Formula, Space group, Functional, Net magnetic moment [μB/atom]
MoO3·H2O, Cmc21, r2SCAN+rVV10, 0.0
tetragonal RbClF4, #83, DFT (r2SCAN), 0.0
orthorhombic Mo2BC, #63, r2SCAN+rVV10, 0.0
orthorhombic CdAg3Ba2, #44, DFT (r2SCAN), 0.0
tetragonal Os4BaCsP4, #123, DFT (r2SCAN), 0.0
tetragonal YBrF, #129, optB86b-vdW, 0.0
orthorhombic InLi2, #63, DFT (r2SCAN), 0.0
LiNbO3-type NiPbO3, -, r2SCAN+U, 0.0
rhombohedral HfKSe2, #166, DFT (r2SCAN), 0.0
cubic SnRbI3, -, r2SCAN+rVV10, 0.0
hexagonal Al3CuMg3Si2, #174, DFT (r2SCAN), 0.0
BaCuScS3, Cmcm, DFT (r2SCAN), 0.0
tetragonal Zn2AuPt, #123, DFT (r2SCAN), 0.0
tetragonal ThTe2, #129, r2SCAN+D4, 0.0
tetragonal InPd5P, #123, DFT (PBEsol), 0.0
cubic La4Si3, #220, DFT (r2SCAN), 0.0
trigonal Ta2Ba3RaO9, #165, r2SCAN+rVV10, 0.0
Sb3AsO2S4, P21, r2SCAN+D4, 0.0
rhombohedral NaSiB3, #166, DFT (r2SCAN), 0.0
LiAlSi2O6, C2/c, DFT (r2SCAN), 0.0
tetragonal Be2Pt4Li, #123, DFT (r2SCAN), 0.0
tetragonal MgBaSi, #129, DFT (r2SCAN), 0.0
BaSrCdSb2, Cmc21, hybrid DFT (HSE06), 0.0
orthorhombic Al2CO, #33, DFT (r2SCAN), 0.0
Y2SnSe, R-3m, DFT (r2SCAN), 0.0
orthorhombic ZnBi2Cs2S5, #62, r2SCAN+rVV10, 0.0
pyrite-type SnO2, Pa-3, DFT (r2SCAN), 0.0
Zn2SCl2, I-4m2, r2SCAN+D4, 0.0
tetragonal RaHCl, #129, DFT (r2SCAN), 0.0
cubic AgCu4Ti, #216, DFT (r2SCAN), 0.0
orthorhombic Rb2O2, #71, DFT (r2SCAN), 0.0
tetragonal AuBr, #138, r2SCAN+D4, 0.0